At the r2SCAN+rVV10 level, the band of the O-H stretch of hydrogen-bonded OH bonded to Si (the higher in wavenumber of 2 such; one mode per cell) at the reacting site after the step O-Ru(EtCp)* + N2H4 → O-Ru(NHNH2)* + EtCpH (earlier: Ru(EtCp)(dmpd) binds at O-H and loses dmpd as Hdmpd; dmpd = 2,4-dimethylpentadienyl) on (101) surface of α-cristobalite SiO2 with 4.9 Q³ silanols/nm² (1.6 nm² cell) (remark: such values missed their lab check in r2SCAN+rVV10; the product may have lower forms; rough for a hydrogen-bonded group) shows a Morse estimate of the anharmonic vibrational wave number of 3294 1/cm.